- Ni4LaGe [Cmmm]: r2SCAN-L average DOS within approximately ±0.4 eV of the Fermi level 0.657 states/eV per atom
- rocksalt TiC [Fm-3m]: DFT-PBEsol average DOS within approximately ±0.4 eV of the Fermi level 0.161 states/eV per atom, largest normal-mode wavenumber at the simulation cell's Brillouin-zone center 655.7 cm-1
- rocksalt ZrC: AM05 average DOS within approximately ±0.4 eV of the Fermi level 0.159 states/eV per atom
- WNb2ZrS8 [P3m1]: DFT-r2SCAN (remark: doubtful: the cells may be in different spin or electronic states, so their differences needn't come from the stated change) average DOS within approximately ±0.4 eV of the Fermi level 0.418 states/eV per atom
- Al4Ni3Y [Im-3m]: DFT-r2SCAN average DOS within approximately ±0.4 eV of the Fermi level 0.882 states/eV per atom
- Y6C3SeS2 [C2/m]: vdW-DF3-opt1 average DOS within approximately ±0.4 eV of the Fermi level 0.169 states/eV per atom, mixing enthalpy with respect to R-3m Y2CS and R-3m Y2CSe 5.235 meV/atom
- NbW2CN2 [Imm2], with the lattice vectors of Ta2NbCN2: r2SCAN+SOC average DOS within approximately ±0.4 eV of the Fermi level 0.357 states/eV per atom
- Sn2GaPtSr [Fmm2]: AM05 average DOS within approximately ±0.4 eV of the Fermi level 0.338 states/eV per atom
- Pt9CoMn2 [P-3m1]: optB88-vdW (remark: not the ground state) average DOS within approximately ±0.4 eV of the Fermi level 1.013 states/eV per atom, spin polarization near EF -15.11 %, largest local magnetic moment (spin contribution) 3.666 μ_B
- Al8YSr3 [P3m1]: OFR2 average DOS within approximately ±0.4 eV of the Fermi level 0.538 states/eV per atom
- Al3RuFe2 [P4/mmm]: rev-vdW-DF2 average DOS within approximately ±0.4 eV of the Fermi level 1.013 states/eV per atom, spin polarization near EF -41.73 %, largest local magnetic moment (spin contribution) 0.733 μ_B
- AgNiSrSi2 [F222]: DFT-r2SCAN average DOS within approximately ±0.4 eV of the Fermi level 0.529 states/eV per atom, largest normal-mode wavenumber at the simulation cell's Brillouin-zone center 330.4 cm-1
- Nb2ZrCaB8 [Immm]: BEEF-vdW average DOS within approximately ±0.4 eV of the Fermi level 0.162 states/eV per atom
- YMg2Si2 [P4/mmm]: DFT-r2SCAN average DOS within approximately ±0.4 eV of the Fermi level 0.295 states/eV per atom
- TlWOI3Br [Cm]: r2SCAN+rVV10 average DOS within approximately ±0.4 eV of the Fermi level 0.473 states/eV per atom, largest normal-mode wavenumber at the simulation cell's Brillouin-zone center 413.0 cm-1, mixing enthalpy with respect to C2/m WTlOBr4 and C2/m WTlOI4 0.878 meV/atom
- PbSn2Te3 [P6322]: DFT-PBEsol average DOS within approximately ±0.4 eV of the Fermi level 0.198 states/eV per atom, largest normal-mode wavenumber at the simulation cell's Brillouin-zone center 123.9 cm-1
- PdTiSi [P-6m2], with the lattice vectors of ScPdSi: DFT-r2SCAN average DOS within approximately ±0.4 eV of the Fermi level 0.656 states/eV per atom, directionally averaged bare plasma frequency 2.355 eV, in-plane Drude plasma frequency 2.374 eV, Drude plasma energy ħω_p along the c axis 2.317 eV, direction-averaged resistivity scaling figure of merit (ρ0λ) 21.13 10⁻¹⁶ Ω m², product of resistivity and electron mean free path in the ab plane 24.28 10⁻¹⁶ Ω m²
- Os2Ca2SiGeC [Cm]: DFT-r2SCAN average DOS within approximately ±0.4 eV of the Fermi level 0.331 states/eV per atom, largest normal-mode wavenumber at the simulation cell's Brillouin-zone center 926.9 cm-1, mixing enthalpy with respect to C2/m Ca2Os2Ge2C and C2/m Ca2Os2Si2C -2.118 meV/atom
- NiPd [R-3m]: DFT-HSE06 average DOS within approximately ±0.4 eV of the Fermi level 0.351 states/eV per atom, spin polarization near EF -34.61 %, largest local magnetic moment (spin contribution) 1.177 μ_B
- In4Pb3GeTe4 [Cm]: DFT (LDA) average DOS within approximately ±0.4 eV of the Fermi level 0.152 states/eV per atom
- InGeSb [P213]: DFT-PBEsol average DOS within approximately ±0.4 eV of the Fermi level 0.542 states/eV per atom
- Pt9NiMn2 [P-3m1], biaxial ε∥ = +2.4%, (0001) plane: DFT-PBEsol average DOS within approximately ±0.4 eV of the Fermi level 1.128 states/eV per atom, spin polarization near EF 0.07 %, largest local magnetic moment (spin contribution) 3.778 μ_B, E_strain 21.41 meV/atom, half-trace of the in-plane stress tensor (compression negative) 9.330 GPa
- Mn6SSe2Te3 [Pm], with the lattice vectors of Mg6SSe2Te3: AM05 average DOS within approximately ±0.4 eV of the Fermi level 0.544 states/eV per atom, spin polarization near EF -76.37 %, largest local magnetic moment (spin contribution) 4.384 μ_B
- PtBa2 [R-3m]: DFT-r2SCAN average DOS within approximately ±0.4 eV of the Fermi level 0.617 states/eV per atom